Calculated properties

transition-state theory on rev-vdW-DF2//r2SCAN+rVV10 predicts that the reaction Ga-O-H* + GaMe3 → Ga-O-GaMe2* + CH4 (next cycle's ligand exchange; following O-H* + GaMe3 → O-GaMe2* + CH4 and then O-GaMe2* + H2O → O-GaMe(OH)* + CH4 and then O-GaMe(OH)* + H2O → O-Ga(OH)2* + CH4; the grafted Ga is bonded to one O and one OH of the surface) on (101) face of α-cristobalite (SiO2) bearing 4.9 single silanols (≡Si–OH) per square nanometre (1.63 nm² cell) (remark: r2SCAN+rVV10 missed its lab check on barriers; a higher saddle may lie on the way; a lower path may exist; the starting surface has a lower form) has a log10 surface reaction rate constant (s⁻¹, from the adsorbed state, 300 °C) of 6.3 and a log10 surface reaction rate constant (s⁻¹, from the adsorbed state, 400 °C) of 7.4.
transition-state theory on rev-vdW-DF2//r2SCAN+rVV10 gives the etch step (*N)2(*NH)Si(NH2) + HF(g) → (*N)2(*NH)SiF + NH3(g) (HF replacing NH2) on amorphous Si3N4 with 4.3 NH2 and 4.3 NH per nm² (at the Si that starts bonded to N at 1.71, N at 1.71, N at 1.81 and N at 1.85 Å, whose 1.71 Å bond breaks, 1.16 nm² cell) (remark: r2SCAN+rVV10 missed its lab check on barriers; a proton is already shared or passed in the adsorbed state; its edge-sharing tetrahedra may be unusually reactive; one patch of a glass that a learned potential made; one site of one small amorphous model; other bonds change too; the surface is metastable, as it has a lower form) a log10 of the elementary-step rate constant in s⁻¹ from the adsorbed state at T = 25 °C of -5.2, a log10 of the elementary-step rate constant in s⁻¹ from the adsorbed state at T = 250 °C of 2.6 and a log10 of the elementary-step rate constant in s⁻¹ from the adsorbed state at T = 600 °C of 6.7.